Simulation summary

Compound & Method & Remark & Nearest-neighbour distance to Co at the saddle point for the most facile hop [Å] & Adatom z coordinate at the saddle point of the easiest hop, with the clean surface's topmost atom at z = 0 [Å] & Bader charge in the transition state (TS) of the easiest hop [e] & Magnitude of the adatom's Hirshfeld magnetic moment (spin only) at the easiest hop's transition state [Bohr magnetons] \\
\hline
lone Mo ad-atom on Co(10$\bar{1}$0) & RPBE & the saddle is unconfirmed; functionals disagree on its spin & 2.19 & 1.28 & 0.33 & 1.41 \\